DFT results

Task: estimate the DFT (r2SCAN) result for hexagonal MgRhB (space group P6<sub>2</sub>22).
Answer: states at the Fermi level per eV per atom of its element (Rh 4d) 0.26 and states at the Fermi level per eV per atom of its element (B 2p) 0.24

Task: estimate the DFT (r2SCAN) result for Zr6IrSn (space group Pm-3).
Answer: states at the Fermi level per eV per atom of its element (Zr 4d) 1.35, states at the Fermi level per eV per atom of its element (Ir 5d) 0.44, states at the Fermi level per eV per atom of its element (Sn 5s) 0.046 and states at the Fermi level per eV per atom of its element (Sn 5p) 0.18

Q: What does DFT (r2SCAN) give for CuCoMn4S8 (space group F-43m, #216)?
A: The states at the Fermi level per eV per atom of its element (Cu 3d) is 0.23, the states at the Fermi level per eV per atom of its element (Co 3d) is 0.67, the states at the Fermi level per eV per atom of its element (Mn 3d) is 0.29 and the states at the Fermi level per eV per atom of its element (S 3p) is 0.26.

Task: estimate the DFT (r2SCAN) result for TaRuAs (space group P-6m2).
Answer: states at the Fermi level per eV per atom of its element (Ta 5d) 0.26, states at the Fermi level per eV per atom of its element (Ru 4d) 0.19, states at the Fermi level per eV per atom of its element (As 4s) 0.017 and states at the Fermi level per eV per atom of its element (As 4p) 0.093